According to rev-vdW-DF2, an ordered monolayer of the alkyne C14H26 (R-C≡CH → RCC* + ½ H2, R = dodecyl) on bare Cu(100) (5.26 molecules per nm², 2 per cell) (remark: this kind of calculation missed its lab check; such changes were mostly too negative) has a change in work function on coating of -1.98 eV.
At the optB88-vdW on rev-vdW-DF2 geometries level, an ordered monolayer of the thiol C12H10S (R-SH → RS* + H*, R = biphenyl-4-yl, H* on a surface anion) on bare α-Al2O3(0001) (2.56 molecules per nm², 1 per cell) (remark: this kind of calculation missed its lab check; such changes were mostly too negative) shows a change in work function on coating (the step in the vacuum level, with no band bending) of -0.57 eV.